First-principles data

Compound	Space group	Functional	Remark	Result
ScSe₃	Cmcm, no. 63	r2SCAN+rVV10	-	exfoliation energy per unit area 24.6 meV/Å²; energy cost per atom of exfoliating a layer 44 meV per atom; Fermi-level DOS of the isolated layer 0.16 per eV per atom; work function of the layer 5.29 eV; monolayer thickness between outermost atomic centers 8.16 Å
Br₂ISc	C2/m, no. 12	r2SCAN+rVV10	-	exfoliation energy per unit area 11.7 meV/Å²; energy cost per atom of exfoliating a layer 60 meV per atom; monolayer E_vac − E_VBM 7.06 eV
CdClIO₂Pb₂	Cm, no. 8	r2SCAN+rVV10	-	exfoliation energy per unit area 20.0 meV/Å²; energy cost per atom of exfoliating a layer 69 meV per atom; vacuum level difference between the two sides of the monolayer 0.17 eV
PtRh₃Te₈	C2/m, no. 12	r2SCAN+rVV10	-	exfoliation energy per unit area 43.3 meV/Å²; energy cost per atom of exfoliating a layer 197 meV per atom; Fermi-level DOS of the isolated layer 0.49 per eV per atom; work function of the layer 5.18 eV; monolayer thickness between outermost atomic centers 3.01 Å
BeTe	R-3m	r2SCAN+rVV10	-	exfoliation energy per unit area 10.3 meV/Å²; energy cost per atom of exfoliating a layer 35 meV per atom; exfoliation energy E_exf referenced to a more stable stacking sequence 15.9 meV/Å²
Ni(C₂H₈N₂)(C₂O₄)	C2/m, no. 12	r2SCAN+rVV10	-	exfoliation energy per unit area 32.9 meV/Å²; energy cost per atom of exfoliating a layer 66 meV per atom; monolayer E_vac − E_VBM 5.59 eV; monolayer electron affinity χ 2.74 eV; monolayer thickness between outermost atomic centers 2.69 Å
ClIPa	C2/m, no. 12	r2SCAN+rVV10	-	exfoliation energy per unit area 17.4 meV/Å²; energy cost per atom of exfoliating a layer 67 meV per atom; monolayer E_vac − E_VBM 4.35 eV
HoTe₃	Cmcm, no. 63	r2SCAN+rVV10	4f levels left out	exfoliation energy per unit area 23.7 meV/Å²; energy cost per atom of exfoliating a layer 55 meV per atom; Fermi-level DOS of the isolated layer 0.19 per eV per atom; work function of the layer 4.94 eV; monolayer thickness between outermost atomic centers 9.03 Å
C₁₀H₈CoN₁₄	C2/c, no. 15	r2SCAN+rVV10	-	exfoliation energy per unit area 20.3 meV/Å²; energy cost per atom of exfoliating a layer 36 meV per atom; monolayer E_vac − E_VBM 4.89 eV; monolayer electron affinity χ 3.32 eV
Sn₂Te₅	C2/m, no. 12	r2SCAN+rVV10	-	exfoliation energy per unit area 24.3 meV/Å²; energy cost per atom of exfoliating a layer 144 meV per atom; monolayer E_vac − E_VBM 4.80 eV; monolayer electron affinity χ 3.67 eV
Br₂PdTe	P1̄, no. 2	r2SCAN+rVV10	-	exfoliation energy per unit area 19.1 meV/Å²; energy cost per atom of exfoliating a layer 66 meV per atom; monolayer E_vac − E_VBM 6.59 eV
BiClTe	P6₃mc, no. 186	r2SCAN+rVV10	-	exfoliation energy per unit area 16.1 meV/Å²; energy cost per atom of exfoliating a layer 84 meV per atom; vacuum level difference between the two sides of the monolayer 0.96 eV; monolayer thickness between outermost atomic centers 3.37 Å